Q: What does r2SCAN+SOC give for PdAg<sub>2</sub>Sn<sub>4</sub> in C2/m, no. 12?
A: The volume per atom is 22.4 Å3/atom.

Q: What does AM05 give for K<sub>4</sub>WO<sub>5</sub> in I4, no. 79?
A: The conduction-band effective mass is 0.76 m₀.

Task: estimate the AK13 result for ordered Sn<sub>0.5</sub>Ge<sub>0.5</sub>SSe in Cm, no. 8 ((100) biaxial strain, ε = +1%) (remark: doubtful).
Answer: direction-averaged hole mass m<sub>h</sub> (harmonic mean) 0.842 m₀

Task: estimate the GGA-PBEsol result for Lu<sub>6</sub>In<sub>2</sub>O in Fm-3m, no. 225 ((001) biaxial strain, ε = +1%).
Answer: density of electronic states g(E) within roughly 0.2 eV on either side of the Fermi level 0.862 states/eV per atom, E<sub>strain</sub> 1.619 meV atom⁻¹ and avg. in-plane stress (+ = tension) 1.311 GPa

Q: What does LDA give for Nb5Mn4Ru in P4/mmm?
A: The volume per atom is 13.9 Å3/atom.

Q: What does r²SCAN give for double perovskite Sr<sub>2</sub>AlTaO<sub>6</sub>?
A: The volume per atom is 11.8 Å3/atom.

Q: What does r²SCAN give for ScCuHfSe<sub>4</sub> in Imma, no. 74?
A: The volume per atom is 23.1 Å3/atom.

Task: estimate the LDA result for Bi<sub>3</sub>Se<sub>4</sub> in R-3m, no. 166 (-1% uniaxial strain parallel to [0001]).
Answer: density of electronic states g(E) within roughly 0.2 eV on either side of the Fermi level 0.385 states/eV per atom